DFT results

r²SCAN run on LiSr2(CN2)I3 in Fd-3m, No. 227 finished: shear modulus = 16.4 GPa, tensile modulus = 42.8 GPa, ν = 0.31, crystal density = 4.45 g/cc, bulk modulus B = 36.8 GPa, universal anisotropy index (5G_V/G_R + K_V/K_R − 6) = 0.17
r²SCAN run on Sc3Pd4Ga2 in C2/m finished: bare plasma frequency ω_pl = 3.29 eV, Fermi velocity v_F (rms) = 4.01 ×10⁵ m/s, ρ_0λ product = 20.0 ×10⁻¹⁶ Ω m², lowest plasma frequency ω_p = 2.43 eV, maximum plasma frequency = 4.28 eV, best-axis ρλ = 12.9 ×10⁻¹⁶ Ω m²
r²SCAN run on HfZrNiAs in P21/m, No. 11 finished: colour parameter L* = 71, a* coordinate in CIELAB color space = 4, CIELAB yellow-blue coordinate b* = 1, metric chroma C*_ab = 4
r²SCAN run on TaZn5 in Cmmm finished: wavelength of the dip in R(λ) = 440 nm, reflectance at the dip = 46 %
r²SCAN run on La3Ga2Si3 in Cmcm, No. 63 finished: Si–Si nearest-neighbor distance = 2.32 Å, first-neighbor distance r(Ga–Si) = 2.47 Å, first-neighbor distance r(La–Si) = 3.05 Å, first-neighbor distance r(La–Ga) = 3.14 Å
r2SCAN shifted to the HSE06 gap run on AgIr(SO4)2 in C2/m, No. 12 finished: direct absorption onset at α = 1 μm⁻¹ = 3.67 eV, calculated energy difference ΔE (absorption onset minus band gap) = 0.04 eV, direct absorption onset at α = 10 μm⁻¹ = 4.65 eV, linear absorption coefficient (direct transitions, 589 nm) = 0.00 per μm, theoretical maximum power conversion efficiency of a 0.5 μm thick solar cell from direct absorption = 0.5 %
r2SCAN+rVV10 run on C8H12ClN3O3S in P21 finished: energy separation between the two highest valence bands = 0.00 eV
r²SCAN run on Ti2V3Ru in R-3m, No. 166 finished: first-neighbor distance r(V–Ru) = 2.49 Å, first-neighbor distance r(Ti–V) = 2.91 Å